| compound | symmetry | case | functional | remark | result |
|---|---|---|---|---|---|
| K4Hf5O12 | P-3m1 | - | r²SCAN | - | maximum polar-mode LO frequency ωLO 855 1/cm |
| BaGe4O9 | P321 | - | r²SCAN | signs depend on the cell's orientation | d11 -1.3 pC/N; d14 0.8 pC/N |
| IrF3 | Fd-3m | - | r²SCAN | - | high-frequency edge of the phonon DOS 609 1/cm; frequency of the highest longitudinal optical (LO) mode at the Γ point 606 1/cm; DOS-weighted average phonon frequency ωav 321 1/cm; Debye characteristic temperature from the first moment of the phonon spectrum 615 K; largest phonon band gap 67 1/cm; zero-point energy correction 59.6 meV atom⁻¹ |
| RuP3O9 | C2/c | - | r²SCAN | - | pressure coefficient dω/dp of the highest optical phonon 2.5 cm-1/GPa; γi of the highest-frequency mode 0.14; minimum phonon Gruneisen parameter with a low-frequency cutoff of 50 cm-1 -0.6; volumetric elastic modulus 70 GPa |
| Ca2Ga2O5 | Ima2 | - | r²SCAN | - | highest thickness-shear piezoelectric coupling K² 4.7 %; maximum effective transverse piezoelectric stress constant of a clamped thin film 1.04 C/m²; maximum energy harvesting figure of merit 7.1 GPa |
| K3LuSb2 | Ibam | - | r²SCAN+rVV10 | - | ΔHf -0.77 eV per atom |
| Li2TaNbO4 | P-6m2 | 300 K | r²SCAN | - | median speed of heat-carrying phonons along the lowest-κ direction 3.7 km/s; median relaxation time of heat-carrying phonons along the lowest-κ direction 34 ps |
| Ba4TeS3 | Cmmm | - | r²SCAN+rVV10 | - | √⟨u_a²⟩ of Ba at 298 K 0.105 Å; RMS atomic displacement (Ba, b axis, 298 K) 0.109 Å; root mean square atomic displacement (Ba, ∥ c, 298 K) 0.104 Å; √⟨u_a²⟩ of Te at 298 K 0.099 Å; RMS atomic displacement (Te, b axis, 298 K) 0.102 Å; root mean square atomic displacement (Te, ∥ c, 298 K) 0.102 Å |
| BaAu2GeTe4 | I222 | - | r²SCAN + SOC | The undoped crystal's own electrons and holes change the coefficient by 10 μV/K or more up to 10¹⁹ per cm³ at 300 K, up to 10²⁰ at 600 K and up to 10²⁰ at 900 K, and the second set's often at heavier doping and lower temperature too. Those values hang on the overlap, and on giving electrons and holes the same relaxation time. r2SCAN can close a real gap. HSE06 gives these bands a gap of 0.11 eV | intrinsic σ/τ along c at 300 K 2.7 ×10¹⁸ per Ω m s; intrinsic σ/τ along c at 600 K 5.0 ×10¹⁸ per Ω m s; intrinsic σ/τ along c at 900 K 7.3 ×10¹⁸ per Ω m s |
| PbZrO3 | Pbam | O 1s core level, reference: IrO2, in space group 136 | r²SCAN | - | core-level binding energy referenced to the VBM 527.89 eV; core-electron binding energy shift (ΔCEBE) -2.11 eV; initial-state core-level shift -3.16 eV; screening contribution to the core-level shift 1.05 eV |
| YMg2ZrAu4 | P4/mmm | - | PBEsol + SOC | - | plasma frequency 4.9 eV; rms Fermi velocity √⟨v_F²⟩ 0.56 ×10⁶ m/s; spin-summed Fermi-level DOS 0.57 per eV per atom; electron-phonon interaction constant λel-ph 0.79; electron-phonon coupling parameter for transport 0.81; λtr-weighted median phonon energy 5.0 meV |
| TlTaS3 | Pnma | - | r²SCAN | - | average phonon frequency of the Tl atoms 39 1/cm; average phonon frequency of the Ta atoms 116 1/cm; average phonon frequency of the S atoms 242 1/cm |
| Tb2Ti2O5S2 | I4/mmm | at 600 K | r²SCAN | - | median group velocity vg of the heat carriers in the direction of maximum thermal conductivity 2.9 km/s; median relaxation time of heat-carrying phonons along the highest-κ direction 3.6 ps |
| B4C | Cm | at 300 K | r²SCAN | - | 50% thermal conductivity accumulation frequency 176 1/cm; 90% thermal conductivity accumulation frequency 306 1/cm |
| Ag2InBS4 | I-4 | - | r²SCAN + SOC | - | conductivity-to-relaxation-time ratio (undoped, a direction, 900 K) 0.0011 ×10¹⁸ per Ω m s; intrinsic σ/τ along c at 900 K 0.00099 ×10¹⁸ per Ω m s |
| ErAs | Fm-3m | hole carriers | r²SCAN + SOC | The undoped crystal's own electrons and holes change the coefficient by 10 μV/K or more up to 10²⁰ per cm³ at 300 K, up to 10²¹ at 600 K and up to 10²¹ at 900 K, and the second set's often at heavier doping and lower temperature too. Those values, of which some even have their sign reversed, hang on the overlap, and on giving electrons and holes the same relaxation time. r2SCAN can close a real gap. In the DFT code and without spin-orbit coupling, HSE06 gives these bands no gap | Seebeck coefficient (1e+18 cm⁻³ doping, 300 K) -7 μV/K; Seebeck coefficient (1e+19 cm⁻³ doping, 300 K) -7 μV/K; Seebeck coefficient (1e+20 cm⁻³ doping, 300 K) -6 μV/K; Seebeck coefficient (1e+21 cm⁻³ doping, 300 K) 10 μV/K |
| Mg3Fe2O7 | Cmc21 | - | r²SCAN+U and HSE06 | - | maximum polar-mode LO frequency ωLO 739 1/cm |
| Sr4Bi2O | I4/mmm | - | r²SCAN + SOC | The undoped crystal's own electrons and holes change the coefficient by 10 μV/K or more up to 10¹⁸ per cm³ at 900 K, and the second set's often at heavier doping and lower temperature too. Those values hang on the gap, and on giving electrons and holes the same relaxation time. r2SCAN usually makes a gap too narrow. HSE06 gives these bands a gap of 0.86 eV | intrinsic a-axis thermopower at 600 K -97 μV/K; intrinsic a-axis thermopower at 900 K -65 μV/K; Seebeck coefficient along c at zero doping and T = 600 K 58 μV/K; Seebeck coefficient along c at zero doping and T = 900 K 57 μV/K |
| La2MgZnS5 | Cmc21 | 600 K | r²SCAN | - | lattice thermal conductivity along the a axis 1.7 W/m·K; κL,b 1.1 W/m·K; lattice part of the thermal conductivity along c 1.1 W/m·K |
| orthorhombic Pb2MgWO6 | - | 300 K | r²SCAN | - | median MFP of heat-carrying phonons 6.7 nm; median group speed of heat-conducting phonon modes 2.1 km/s; thermal-conductivity-weighted median phonon lifetime 4.6 ps |
| Ag2ZnSiO4 | I-4 | - | HSE | - | electronic contribution to the dielectric constant 3.63; n 1.91; optical birefringence 0.027; R (below Eg) 0.097; high-frequency polarizability α∞ 11.5 Å³ per formula unit |
| LiBO2 | I-42d | - | HSE | - | electronic contribution to the dielectric constant 2.78; n 1.67; optical birefringence 0.016; R (below Eg) 0.063; high-frequency polarizability α∞ 2.53 Å³ per formula unit |
| CdGaAsS | R3m | 600 K | r²SCAN | - | median MFP of heat-carrying phonons 45 nm; median group speed of heat-conducting phonon modes 2.3 km/s; thermal-conductivity-weighted median phonon lifetime 23 ps |
| NbO(PO4) | Pna21 | holes | HSE06 + SOC | - | Seebeck coefficient (1e+18 cm⁻³ doping, 300 K) 699 μV/K; Seebeck coefficient (1e+19 cm⁻³ doping, 300 K) 501 μV/K; Seebeck coefficient (1e+20 cm⁻³ doping, 300 K) 303 μV/K; Seebeck coefficient (1e+21 cm⁻³ doping, 300 K) 110 μV/K |